When a (11-20)-oriented Mg₃TeO₆ surface (space group #148) is calculated with band alignment (HSE06, as a correction to r²SCAN+rVV10) (remark: about 0.6 eV less on a face of like energy), the ΔE_c relative to CdTe (HSE06, most stable surface) is 2.50 eV.
When the (11-20) surface of Ca3TeO6 (space group R-3) is calculated with band alignment (HSE06, as a correction to r²SCAN+rVV10) (remark: from the mean of two faces 0.8 eV apart; about 1.5 eV more on a face of like energy), the ΔE_c relative to CdTe (HSE06, most stable surface) is 2.86 eV.